Compound & Symmetry & System & Method & Result \\
\hline
RhCoAl2 & P4/mmm & - & PET-OMat-S (machine-learned potential) & minimum optical phonon frequency ω_min at the Γ point (imaginary modes negative) 163.8 cm-1 \\
SiO2 & C2 & Ag substituting for Si (site 2 of 4), 25% Ag & PBE & average nearest-neighbor distance at the 4-coordinate dopant site 1.987 Å; per-atom volume change ΔV/V_0 -3.305 % \\